formula & system & method & remark & result \\
\hline
first transition state in the aqueous oxidation of the Ge-Si bond of Ge(SiH3)3-SiH3 (a cluster model of SiGe) by H2O2 with HF & 3 further explicit waters, etchant at 1 mol/L, its parts already together, multistep oxidation; at this point: Si-O forms and 2 H transfers & B3LYP-D4/C-PCM & - & distance between the central Ge and the leaving Si 2.418 Å; absolute value of the imaginary frequency 521 1/cm \\
clean GaAs(110) surface & reaction Si2H6(g) → SiH3* + SiH3* (dissociative adsorption; SiH3 goes to the Ga atom and SiH3 to the As atom) at two top atoms that face each other across a trough (bare Ga and bare As), in-plane supercell area 1.35 nm² & RPBE//r²SCAN+rVV10 & r2SCAN+rVV10 missed its lab check on barriers & energy barrier measured from the adsorbed state 1.64 eV; ΔE$_{TS}$ with reactants at infinite separation as reference 1.91 eV; barrier for the reverse reaction 1.40 eV; overall activation energy, largest rise from any state to a later one 1.91 eV \\
CH$_2$CH$_2$I adsorbed on Ru(0001) with an I precoverage of 4.9 nm⁻² & slab cell with a surface area of 1.02 nm² & rev-vdW-DF2 & an adsorbed state may be short-lived & Bader net charge Q$_{ads}$ -0.18 e; change in surface work function after adsorption -0.22 eV; upper end of the adsorbate's harmonic vibrational spectrum 3063 1/cm \\
amorphous InZnO_x (In/Zn = 2/1) & O atom (bonded to 2 In and 2 Zn at 1.97 to 2.18 Å), defect-free quenched configuration #8 & r²SCAN & such values missed their lab check; a learned potential made the glass & C_Q (e²qQ/h) of ¹⁷O 1.58 MHz; asymmetry parameter η of the electric field gradient tensor 0.56 \\